Calculated properties

At the WC level, ordered Ga₀.₇₅Al₀.₂₅P₀.₅Sb₀.₅ (space group P3m1) (same cell size and shape as Ga₃AlP₂As₂) shows a near-Fermi-level density of states (DOS, window half-width ≈ 0.2 eV) of 0.054 states/eV per atom.
At the DFT (LDA) level, MgNbCuNi (space group F4̄3m) (same cell size and shape as MgNbIrNi) shows a near-Fermi-level density of states (DOS, window half-width ≈ 0.2 eV) of 0.461 states/eV per atom, an average band velocity magnitude at EF of 2.744 10⁵ m/s and a maximum local spin moment of 0.000 μB.